First-principles data

Compound	Symmetry	System	Functional	Remark	Formation enthalpy [eV/atom]
FeSe	P4/nmm	sheet, 1 layer	r²SCAN	doubtful: it includes the strain energy of another functional's geometry	-0.03
Hf4 N3	R3m	-	PBE	-	-1.49
Hf2 Se3 Te3 Zr1	Cm	-	optB88-vdW	-	-1.18
RuCoPtNi	P4mm	-	MACE-MPA-0 (machine-learned potential)	-	0.03
Ga1 In3 N1 Sb3	Pm	-	r²SCAN	doubtful: it includes the strain energy of another functional's geometry	-0.03
As4 Ga4 Sc1 Ta2 Y1	C222	-	r²SCAN+rVV10	doubtful: it includes the strain energy of another functional's geometry	-0.42
ordered PtGe₀.₅Si₀.₅	Pm	-	PBEsol	-	-0.62
ordered Ga₀.₅Al₀.₅Sb	Cm	-	PBEsol	-	-0.11